Calculated properties

According to r2SCAN+rVV10, Ni$_2$ZnAs$_2$ (space group P6$_3$mc) has a net magnetization of 0.00 μ_B/atom. According to r2SCAN+rVV10, Sr2C3 (space group C2/m) has a volumetric mass density of 4.08 g/cm3, an energy relative to competing phases of -68 meV per atom and a cohesive energy of the solid of 5.60 eV per atom. According to PBEsol+DMFT at 600 K, paramagnetic, BeVS$_3$ (space group C222$_1$) (double counting: following, bands: pbesol, kelvin: 600) has a band gap of the paramagnetic state from DMFT of 0.4 eV, a largest long-lived local moment along one axis in paramagnetic DMFT of 1.20 Bohr magnetons and a largest unscreened (instantaneous) local moment along one axis within DMFT of 1.92 Bohr magnetons. At the r2SCAN level, Ba3HfSe5 (space group P63/mcm) shows a volumetric mass density of 6.20 g/cm3, an energy relative to competing phases of 143 meV per atom, a cohesive energy of the solid of 4.79 eV per atom and a total density of states (TDOS) at E$_F$ of 0.25 per eV per atom. According to HSE06, BaYNiO$_4$ (space group Pnma) has an average volume per atom of 13.1 Å^3/atom. According to r2SCAN, FeZn (space group P4/mmm) has an average volume per atom of 12.5 Å^3/atom. According to r2SCAN, MgBe$_2$H$_6$ (space group P2$_1$/c) has a first-stage gravimetric H$_2$ release capacity of 8.33 %. According to r2SCAN, GaMo$_3$N$_5$ (space group P$\bar{6}$m2) has a volumetric mass density of 7.18 g/cm3, an energy relative to competing phases of 134 meV per atom, a cohesive energy of the solid of 5.30 eV per atom and a total density of states (TDOS) at E$_F$ of 0.15 per eV per atom.